Compound  Symmetry  Functional  Remark  Result
Ba₃Y₄O₉  R32, rhombohedral  DFT-r2SCAN  -  shear modulus 50 GPa; Young's modulus 131 GPa
La4CuCoO8  C2/m  r2SCAN+U  the magnetic order is undecided  net magnetic moment 0.0 μB/atom
Ni₂ZnB₂  Cmmm, orthorhombic  r2SCAN+rVV10  -  volume 9 Å³/atom
FeSn₃O₃N  Imm2, orthorhombic  r2SCAN+rVV10  -  volume 15 Å³/atom
RbOsO₂F₂  P4/mmm, tetragonal  r2SCAN+rVV10  -  net magnetic moment 0.0 μB/atom
AlCrWO₆  P4₂nm, tetragonal  r2SCAN+U  -  shear modulus 129 GPa; Young's modulus 328 GPa
Li₁₀Hg₂S₇  Fmm2, orthorhombic  DFT-HSE06  -  calculated band gap 3.8 eV
La(SeO₄)Br  C2/m, monoclinic  DFT-HSE06  -  calculated band gap 3.8 eV